DFT results

When a 2-atom Co cluster on θ-TaN(0001) with a full layer of NH in the sites of the next N (minimum-energy piled-up or vertical arrangement) is calculated with PBEsol (remark: an idealized termination), the smallest Co-Co separation within the cluster is 2.08 Å, the shortest interatomic distance to N in the surface is 1.95 Å, the net atomic charge summed over the cluster, Bader method is 0.35 e, the cluster net spin magnetic moment from Hirshfeld analysis is 4.4 μB and the cluster adhesion energy referenced to the unrelaxed gas-phase cluster in its supported shape (positive means bound) is 3.24 eV.
We ran r2SCAN+rVV10 on a 5-atom Co cluster on a single sheet of h-BN (minimum-energy piled-up or vertical arrangement) and found that its smallest Co-Co separation within the cluster is 2.27 Å, its shortest interatomic distance to N in the surface is 2.03 Å, its net atomic charge summed over the cluster, Bader method is 0.46 e, its cluster net spin magnetic moment from Hirshfeld analysis is 9.1 μB and its cluster adhesion energy referenced to the unrelaxed gas-phase cluster in its supported shape (positive means bound) is 1.26 eV.
We ran RPBE on Co5/Co(0001) (most stable of the structures adsorbed flat) and found that its smallest Co-Co separation within the cluster is 2.42 Å, its shortest interatomic distance to Co in the surface is 2.34 Å, its net atomic charge summed over the cluster, Bader method is 0.11 e, its cluster net spin magnetic moment from Hirshfeld analysis is 10.1 μB and its cluster adhesion energy referenced to the unrelaxed gas-phase cluster in its supported shape (positive means bound) is 9.53 eV.
When a 2-atom Co cluster on bare Si(100), with buckled dimers (p(2×2)) (lowest flat-lying form) is calculated with r2SCAN+rVV10 (remark: an atom lies within the surface; the flat form isn't level), the smallest Co-Co separation within the cluster is 2.92 Å, the shortest interatomic distance to Si in the surface is 2.27 Å, the net atomic charge summed over the cluster, Bader method is -0.28 e, the cluster net spin magnetic moment from Hirshfeld analysis is 2.0 μB and the cluster adhesion energy referenced to the unrelaxed gas-phase cluster in its supported shape (positive means bound) is 6.46 eV.
When the TiC(100)-supported Co_3 cluster (bare support) (minimum-energy piled-up or vertical arrangement) is calculated with r2SCAN+rVV10 (remark: its magnetic state differs between methods), the smallest Co-Co separation within the cluster is 2.33 Å, the shortest interatomic distance to C in the surface is 1.95 Å, the net atomic charge summed over the cluster, Bader method is 0.50 e, the cluster net spin magnetic moment from Hirshfeld analysis is 6.0 μB and the cluster adhesion energy referenced to the unrelaxed gas-phase cluster in its supported shape (positive means bound) is 5.00 eV.
We ran r2SCAN+rVV10 on Co6 cluster on Ta(110) (most stable of the structures adsorbed flat) (remark: its magnetic state differs between methods) and found that its smallest Co-Co separation within the cluster is 2.41 Å, its shortest interatomic distance to Ta in the surface is 2.40 Å, its net atomic charge summed over the cluster, Bader method is -2.43 e, its cluster net spin magnetic moment from Hirshfeld analysis is 10.5 μB and its cluster adhesion energy referenced to the unrelaxed gas-phase cluster in its supported shape (positive means bound) is 17.86 eV.
We ran r2SCAN+rVV10 on Co6 cluster on Mo(110) (most stable of the structures adsorbed flat) (remark: its magnetic state differs between methods) and found that its smallest Co-Co separation within the cluster is 2.38 Å, its shortest interatomic distance to Mo in the surface is 2.42 Å, its net atomic charge summed over the cluster, Bader method is -1.11 e, its cluster net spin magnetic moment from Hirshfeld analysis is 11.8 μB and its cluster adhesion energy referenced to the unrelaxed gas-phase cluster in its supported shape (positive means bound) is 16.63 eV.
When a 6-atom Co cluster on bare WC(0001), ending in W (lowest heaped or upright form) is calculated with r2SCAN+rVV10, the smallest Co-Co separation within the cluster is 2.27 Å, the shortest interatomic distance to W in the surface is 2.43 Å, the net atomic charge summed over the cluster, Bader method is -1.06 e, the cluster net spin magnetic moment from Hirshfeld analysis is 10.2 μB and the cluster adhesion energy referenced to the unrelaxed gas-phase cluster in its supported shape (positive means bound) is 14.35 eV.
When Co_2 on the (101) surface of α-cristobalite SiO₂ bearing 4.9 F atoms per nm² (most stable of the structures adsorbed flat) is calculated with r2SCAN+rVV10 (remark: the flat form isn't level), the smallest Co-Co separation within the cluster is 2.17 Å, the shortest interatomic distance to O in the surface is 2.05 Å, the net atomic charge summed over the cluster, Bader method is 0.56 e, the cluster net spin magnetic moment from Hirshfeld analysis is 4.0 μB and the cluster adhesion energy referenced to the unrelaxed gas-phase cluster in its supported shape (positive means bound) is 0.86 eV.
We ran r2SCAN+rVV10 on a 3-atom Co cluster on monolayer 1T-PtSe2 (lowest heaped or upright form) and found that its smallest Co-Co separation within the cluster is 2.28 Å, its shortest interatomic distance to Se in the surface is 2.36 Å, its net atomic charge summed over the cluster, Bader method is 0.80 e, its cluster net spin magnetic moment from Hirshfeld analysis is 5.9 μB and its cluster adhesion energy referenced to the unrelaxed gas-phase cluster in its supported shape (positive means bound) is 3.42 eV.
We ran r2SCAN+rVV10 on the MgO(100)-supported Co_4 cluster (bare support) (minimum-energy piled-up or vertical arrangement) and found that its smallest Co-Co separation within the cluster is 2.20 Å, its shortest interatomic distance to O in the surface is 1.86 Å, its net atomic charge summed over the cluster, Bader method is -0.29 e, its cluster net spin magnetic moment from Hirshfeld analysis is 7.8 μB and its cluster adhesion energy referenced to the unrelaxed gas-phase cluster in its supported shape (positive means bound) is 3.41 eV.
When a 6-atom Co cluster on Cu(111) (lowest flat-lying form) is calculated with r2SCAN+rVV10, the smallest Co-Co separation within the cluster is 2.34 Å, the shortest interatomic distance to Cu in the surface is 2.41 Å, the net atomic charge summed over the cluster, Bader method is 0.54 e, the cluster net spin magnetic moment from Hirshfeld analysis is 12.1 μB and the cluster adhesion energy referenced to the unrelaxed gas-phase cluster in its supported shape (positive means bound) is 10.41 eV.
When Co5 cluster on Ag(111) (minimum-energy piled-up or vertical arrangement) is calculated with r2SCAN+rVV10, the smallest Co-Co separation within the cluster is 2.23 Å, the shortest interatomic distance to Ag in the surface is 2.61 Å, the net atomic charge summed over the cluster, Bader method is 0.54 e, the cluster net spin magnetic moment from Hirshfeld analysis is 10.5 μB and the cluster adhesion energy referenced to the unrelaxed gas-phase cluster in its supported shape (positive means bound) is 6.14 eV.